{"compound": "gas-phase dissociative electron attachment e⁻ + SbCl2(OMe) → SbCl2⁻ + OCH3", "method": "r2SCAN-D4//ωB97X-D3(BJ)", "remark": "not checked against measurements; a ground state's spin is unsure", "thermodynamic threshold (T = 0 K) [eV]": 1.19}
{"compound": "adsorbed aluminum atom on the Al-terminated surface of (112)-oriented I4/mmm Al4Ca", "system": "bulk-terminated, minimum-surface-energy termination", "method": "PBEsol + transition-state theory with r2SCAN vibrations", "remark": "the same calculation in r2SCAN missed its lab check on pure metals' adatoms", "base-10 logarithm of the defect diffusion coefficient (cm²/s) across [-110] at 300 °C": -8.7, "base-10 logarithm of the surface mass-transport coefficient δD in cm³ s⁻¹ across [-110] at 100 °C, stoichiometric material": -27.6, "base-10 logarithm of the surface mass-transport coefficient δD in cm³ s⁻¹ across [-110] at 300 °C, stoichiometric material": -21.3, "base-10 logarithm of the surface mass-transport coefficient δD in cm³ s⁻¹ across [-110] at 400 °C, stoichiometric material": -19.6}
{"compound": "bond cleavage in gaseous RuO2Br⁻ yielding RuO2⁻ and a neutral Br atom", "method": "ωB97M-V//ωB97X-D3(BJ)", "remark": "not checked against measurements; unsure, as CCSD(T) disagrees", "dissociation energy at 0 K [eV]": 3.71}
{"compound": "amorphous phase of In-Ga-Zn-O with 1:3:2 cation stoichiometry", "system": "Ga atom (bonded to 4 O; 3.79 Å from the defect) at an O vacancy holding two H (charge +2; as one H on metal and a hydroxyl; the missing O was bonded to 2 Ga and 1 Zn; nearest metals Ga at 1.9 Å, Ga at 2.0 Å, Zn at 2.9 Å, Ga at 3.3 Å and Ga at 3.3 Å)", "method": "LAK on r2SCAN geometries", "remark": "such values missed their lab check; a learned potential made the glass", "⁷¹Ga QCC (C_Q) [MHz]": -8.7}
{"compound": "amorphous ternary oxide containing gallium and zinc in a mole ratio of 1 to 1", "system": "O atom (bonded to 4 Zn; 3.01 Å from the defect) at an O vacancy (charge 0; the missing O was bonded to 2 Ga and 1 Zn; nearest metals Zn at 1.6 Å, Ga at 1.6 Å, Ga at 2.7 Å, Zn at 3.7 Å and Ga at 3.7 Å)", "method": "LAK on r2SCAN geometries", "remark": "such values missed their lab check; a learned potential made the glass", "¹⁷O C_Q [MHz]": 1.50}
{"compound": "amorphous HfO2 with 6.7 OH per nm²", "system": "reaction O-[C3H9Si]* + Hf(NMe2)4 → O-Hf(NMe2)3* + [C3H9Si]NMe2 (Hf(NMe2)4 = tetrakis(dimethylamido)hafnium) at a full inhibitor layer of methoxytrimethylsilane (bound by SiMe3(OMe) + H* → SiC3H9* + CH4O; 2.5 per nm²), less one molecule per cell,, 1.19 nm² cell", "method": "HSE06-D3(BJ)//r2SCAN+rVV10", "remark": "not checked against measurements; one patch of a glass that a learned potential made", "ΔETS (vs. separated reactants) [eV]": 0.34, "activation barrier from the adsorbed state [eV]": 1.53, "ΔE, separated reactants → adsorbed products [eV]": -0.82, "ΔE_rxn (separated reactants → separated products) [eV]": -0.74}
{"compound": "gaseous CClBr3", "system": "name: tribromochloromethane", "method": "ωB97M-V//ωB97X-D3(BJ)", "proportion of Br 4p character in the vertically ionised molecular orbital [%]": 100, "RMS radius of the vertically ionized orbital [angstrom]": 2.2}
{"compound": "corundum (Al2O3)", "system": "Fe incorporated on the Al sublattice (Fe(Al)), charge -2, spin 3/2, about C3 symmetry, nucleus: Al with 6 O at 1.80 to 2.09 Å, 2.76 Å from the atom with the most spin, mean of 3 alike", "method": "PBEsol on HSE06 geometries", "remark": "the isotropic part lacks core polarization", "isotropic ²⁷Al HFCC [MHz]": -0.89, "axial part b of the aluminum-27 hyperfine interaction (A∥ = A_iso + 2b) [MHz]": 0.89}
{"compound": "reaction Ru(cyclo[CCHCHCHCH])(Cp)* → Ru(Cp)* + cyclo[CCHCHCHCH]* on Ru(0001)", "method": "harmonic transition-state theory on rev-vdW-DF2", "remark": "this method missed its lab check on barriers", "base-10 logarithm of the forward reaction rate constant in s⁻¹ at 200 °C": 4.9, "base-10 logarithm of the forward reaction rate constant in s⁻¹ at 300 °C": 6.3, "base-10 logarithm of the forward reaction rate constant in s⁻¹ at 400 °C": 7.4, "log₁₀(k_−1/s⁻¹), reverse step, per site with θ = 1 for each reacting adsorbate, T = 300 °C": 9.4}
{"compound": "reaction TiCl* + H* → Ti* + HCl* on Al-terminated γ-TiAl(110)", "method": "rev-vdW-DF2", "remark": "this method missed its lab check; the top lies below the separated reactants or products", "transition-state energy relative to the separately adsorbed reactants [eV]": 2.51}
{"compound": "Σ59 (7-13)[11-2] symmetric tilt grain boundary in diamond-cubic Si", "method": "DFT-PBEsol", "remark": "not checked against measurements", "separation work [J m⁻²]": 2.48}
{"compound": "amorphous phase of In-Ga-Zn-O with 4:1:1 cation stoichiometry", "system": "In atom (bonded to 5 O; 3.55 Å from the defect) at interstitial H (charge -1; as a hydroxyl; nearest metals Zn at 2.5 Å, In at 2.8 Å, In at 2.8 Å, Ga at 3.0 Å and Ga at 3.1 Å)", "method": "DFT-r2SCAN", "remark": "not checked against measurements; a learned potential made the glass; it may ionize in a larger cell; metals trap two of the electrons, and in HSE06 such forms are almost never as stable as charge +1; without the cell's charged background, about 0.2 eV higher per unit of positive charge; with the core hole its sign may differ", "In 1s binding energy shift in the initial-state approximation, relative to the In mean in the pristine film [eV]": 0.32, "defect-induced initial-state shift in the In 1s binding energy of the same atom [eV]": -0.02}
{"compound": "W(CO)6 adsorbed on bare bixbyite In2O3(111)", "system": "coverage 0.56 per nm², intact", "method": "r2SCAN+rVV10", "remark": "not checked against measurements; the gap nearly closes, so it's sensitive to the cell and method; a bond of the surface opens", "ΔE_ads (negative means binding) [eV]": -1.14}
{"compound": "the intermediate in the aqueous cleavage of the Si-O bond of Si(OH)3-OSi(OH)3 (a cluster model of SiO2) by H2PO4⁻", "system": "3 further explicit waters, etchant at 1 mol/L, associative path; at this point: adduct", "method": "B3LYP-D4/C-PCM", "Si-O bond distance (bond to the leaving group) [angstrom]": 1.662}
{"compound": "O vacancy at the 180° domain boundary on the (100) plane in polar Pca2₁ Hf0.5Zr0.5O2", "system": "with the tetragonal pattern reversed and the polar layers in register, cations ordered in planes that alternate along c, charge +2, defect at (0.25, 0.75, 0.25) of the non-polar parent's cell, 3-fold O site, one defect per 51 Å² of wall", "method": "LDA on r2SCAN+rVV10 geometries", "remark": "not checked against measurements; uncorrected for its images' field, which can attract the wall", "abs(ΔE) between the two domains [eV]": 0.009}
{"compound": "Y-doped wurtzite Al0.75Sc0.25N with Y on 8.33% of cation sites", "system": "(0001) film, equibiaxial strain +1%, one SQS realization (Al32Sc12Y4N48), single polarization domain", "method": "DFT (LDA)", "remark": "not checked against measurements", "e33 [C m⁻²]": 2.96, "e31 [C m⁻²]": -0.80, "e15 [C m⁻²]": -0.26, "substrate-clamped piezoelectric coefficient (e31,f) [C m⁻²]": -2.90}